Simulation summary

SG4 gives the (001) face of ordered CaIrGa₀.₅Al₀.₅ in C2/c (6.2 Å film) (remark: doubtful: it includes the strain energy of another functional's geometry) a surface energy per unit area of 1.28 J/m².
r²SCAN+SOC gives the (10-10) surface of Hf4CN3 in P-3m1 (13.6 Å film) (remark: doubtful: it includes the strain energy of another functional's geometry) a surface energy per unit area of 2.42 J/m².